Calculated properties

Q: What does r²SCAN give for a Ga atom (bonded to 4 O; 3.61 Å from the defect) at an O vacancy (charge 0; the missing O was bonded to 1 In and 2 Zn; nearest metals In at 2.0 Å, Zn at 2.2 Å, Zn at 2.6 Å, Ga at 3.1 Å and Ga at 3.3 Å) in amorphous InGaZnO4 of low density (4.75 g/cm³) (remark: not checked against measurements; a learned potential made the glass; includes a lasting rearrangement of the glass; with the core hole its sign may differ)?
A: The Ga 1s BE shift (initial state only) vs. mean Ga BE of the defect-free film is -0.30 eV and the ΔE$_B$(Ga 1s, initial state) with respect to the same site in the defect-free cell is -0.18 eV.

Task: estimate the r²SCAN result for orthorhombic antipolar Hf$_{0.5}$Zr$_{0.5}$O$_2$ (space group No. 61, Pbca) containing lead on 9.38% of its cation sites and charge-balancing oxygen vacancies on 4.69% of its O sites (zero external stress, random alloy modelled by one Zr$_{15}$Hf$_{14}$Pb$_3$O$_{61}$ SQS) (remark: not checked against measurements).
Answer: energy relative to the polar orthorhombic Pca2_1 phase -6.7 meV per formula unit

Task: estimate the PBEsol on r2SCAN+rVV10 geometries result for Sn-substituted rutile TiO$_2$ (1 Sn_Ti per 8-f.u. cell) (film orientation (110), coherent with RuO$_2$ substrate, space group C2/m, ideal rutile basis with a ≤ b) (remark: not checked against measurements).
Answer: average Born effective charge of O along the a axis -3.01 e, bb component of the Born effective charge tensor averaged over O sites -3.01 e and site-averaged BEC of O along c -3.50 e

Q: What does r²SCAN give for a Zn atom (bonded to 4 O and 1 H; to 4 O without the defect; 1.74 Å from the defect) at an O vacancy holding one H (charge -1; as H on metal; the missing O was bonded to 1 In and 3 Zn; nearest metals Zn at 1.8 Å, Zn at 2.1 Å, In at 2.2 Å, Zn at 2.4 Å and Zn at 3.3 Å) in amorphous indium-zinc oxide (1:1 In:Zn) (remark: such values missed their lab check; a learned potential made the glass; it may ionize in a larger cell; metals trap two of the electrons, and in HSE06 such forms are almost never as stable as charge +1)?
A: The C_Q(⁶⁷Zn) is 15.0 MHz and the electric field gradient asymmetry parameter is 0.38.

Task: estimate the RPBE//rev-vdW-DF2 result for the reaction MoCp(CO)2(NO)* → MoCp(CO)2* + NO* on Mo(110) precovered with 1.7 (Cp) per nm² (slab cell with a surface area of 1.75 nm²) (remark: the barrier may be too high, as the path starts above the reactants' lowest state; the clean surface's value is doubtful).
Answer: ΔΔE_TS (covered − clean, each vs. gas phase) 0.39 eV

Q: What does HSE06 ΔSCF on r2SCAN+rVV10 geometries give for a surface O atom (bonded to H and 2 Al; donating an H bond to O; 2.5 Å below the adsorbate-free surface's top heavy atom) beside intact adsorbed InCl3 on amorphous Al2O3 with 7.2 OH per nm² (coverage 0.90 per nm²) (remark: its lab check passed, but had no case like this; one small patch, and a learned potential made the glass; the surface is metastable, as it has a lower form; a bond of the surface opens)?
A: The E$_B$(O 1s) (adsorbate-free surface E$_{vac}$ = 0, calibrated to one experimental line) is 537.89 eV and the XPS chemical shift of O 1s from the substrate component is 1.90 eV.

Q: What does HSE give for a Si vacancy near the SiO$_2$/Si(001) interface (model 3) (site with 4 bonded Si neighbours, 3.3 Å into Si from interface 2) (remark: one site in one model; the defect moves or rebonds away from this site)?
A: The net spin magnetic moment in charge state +2 is 0.00 Bohr magnetons and the shortest distance between Si atoms on opposite sides of the vacancy, charge state +2 is 2.34 Å.

Q: What does ωB97M-V//r2SCAN+rVV10 give for the etch step (*Ge)2(*GeF)SiF + HF(g) → (*Ge)2SiF2 + *GeHF (HF breaking the Si-Ge dimer bond; Ge in place of three of the site's Si neighbours) on Si(100) 2×1 with both atoms of every dimer bearing one F (1.18 nm² slab cell) (remark: r2SCAN+rVV10 missed its lab check on barriers)?
A: The E$_a$ from the adsorbed state is 1.47 eV, the apparent activation barrier relative to the separated reactants is 1.02 eV and the reverse barrier is 2.76 eV.

Task: estimate the r2SCAN+rVV10//rev-vdW-DF2 result for CCCC(a) → 2 C2(a) over the Al/Sc-terminated Al$_3$Sc(111) facet (remark: not checked against measurements; the surface itself rearranges).
Answer: reaction energy E$_{rxn}$, non-interacting separate adsorbates -0.82 eV

Q: What does r²SCAN give for interstitial Co in 4H-SiC (total spin moment of 2 μB in the +1 charge state and 1 μB in the 0 charge state, with a metastable structure in the 0 charge state) (remark: one charge is never the lowest (negative U))?
A: The mass-weighted structural difference ΔQ = (Σ m$_i$ ΔR_i²)^½ between charge states +1 and 0 is 6.07 amu^½ Å and the largest atomic displacement between the +1 and 0 charge states is 0.75 Å.

Task: estimate the ωB97M-V//ωB97X-D3(BJ) result for electron-impact ion-pair formation from gas-phase VOBr giving VBr⁺ and O⁻ (remark: not checked against measurements; unsure, as CCSD(T) disagrees).
Answer: E$_{th}$ (thermochemical, 0 K) 12.20 eV

Q: What does B3LYP-D4/C-PCM give for the second transition state in the aqueous cleavage of the Si-Si bond of SiH2(SiH3)-SiH3 (a cluster model of silicon) by water (helped by ethylenediamine) (3 further explicit waters, etchant at 1 mol/L, associative path; at this point: Si-Si breaks)?
A: The Si-Si bond distance (bond to the leaving group) is 2.859 Å and the magnitude of the imaginary vibrational frequency is 56 cm⁻¹.